{"compound": "KGe3TaO9", "space_group": "P-6c2", "system": "gap: G0W0", "method": "G0W0 from r2SCAN", "minimum vertical gap from one-shot GW before the excitonic correction [eV]": 6.76}
{"compound": "Cs2Zr2O5", "space_group": "C2/m, No. 12", "system": "gap: G0W0", "method": "G0W0 from r2SCAN", "minimum vertical gap from one-shot GW before the excitonic correction [eV]": 6.22}
{"compound": "CaSiN2", "space_group": "Cc, No. 9", "system": "gap: G0W0", "method": "G0W0 from r2SCAN", "minimum vertical gap from one-shot GW before the excitonic correction [eV]": 6.08}
{"compound": "K2Ti3O7", "space_group": "P21/m, No. 11", "system": "gap: G0W0", "method": "G0W0 from r2SCAN", "minimum vertical gap from one-shot GW before the excitonic correction [eV]": 5.27}